We ran HSE06 ΔSCF on r²SCAN+rVV10 geometries on a surface O atom (bonded to 3 La, and to Al of the adsorbate; 0.7 Å below the adsorbate-free surface's top heavy atom) beside the adsorbed product of the step O-AlMe(OiPr)* + H2O → O-Al(OH)(OiPr)* + CH4 (earlier: AlMe2(OiPr) monomer binds at O-H and loses Me as CH4) on hydroxylated hexagonal La₂O₃(0001) surface at a coverage of 10.0 OH nm⁻² (areal coverage of 0.83 per square nanometer) (remark: its lab check passed, but had no case like this; one of several forms of this termination; the surface is metastable, as it has a lower form; the product may have lower forms; a little less sure, as it converged slowly) and found that its O 1s core ionization energy (relative to the vacuum level of the surface with no adsorbate, calibrated using one experimental peak) is 532.91 eV.
When a surface O atom (bonded to H and Hf, and to Si of the adsorbate; accepting an H bond from O; level with the adsorbate-free surface's top heavy atom) beside intact adsorbed SiH3(NMe2) on hydroxylated monoclinic HfO₂(1̄11) surface (2.3 terminal OH/nm², 2.3 bridging OH/nm²) (areal coverage of 0.76 per square nanometer) is calculated with HSE06 ΔSCF on r²SCAN+rVV10 geometries (remark: its lab check passed, but had no case like this), the O 1s core ionization energy (relative to the vacuum level of the surface with no adsorbate, calibrated using one experimental peak) is 537.63 eV and the O 1s CLS relative to the substrate component is 2.44 eV.
We ran PBEsol ΔSCF on r²SCAN+rVV10 geometries on an O atom (in C2H3O2, which has no bond to the surface; bonded to C; accepting 2 H bonds from N; one of 2 alike) of reacted acetic acid (split into C2H3O2 (with no bond to the surface) and H (on N)) on GaN(0001) slab with a mixed top termination of 75% Ga–NH₂ and 25% Ga–NH₃ (areal coverage of 0.95 per square nanometer) (remark: its lab check passed, but had no case like this; the slab has an unscreened polarization field; the slab's own field lowers the top's lines by roughly 0.2 eV against the substrate's; other products may be lower) and found that its O 1s core ionization energy (relative to the vacuum level of the surface with no adsorbate, calibrated using one experimental peak) is 534.87 eV.
We ran r²SCAN ΔSCF on an O atom (bonded to 1 Si at 1.58 Å and 1 La at 2.25 Å with an angle of 110°; bonded to the added La; 3.5 Å into the amorphous SiO2 from the electrode's outer plane) at La on Si's site (2.8 Å into the amorphous SiO2 from the electrode's outer plane) in a stack of amorphous SiO2 between Ru(0001) electrodes with 1.1 more O per nm² (remark: atoms' shifts narrowly missed their lab check; one small model of the interface; the oxide's binding energies are probably too high) and found that its Fermi-level-referenced O 1s binding energy (calibrated with one measured line) is 530.14 eV.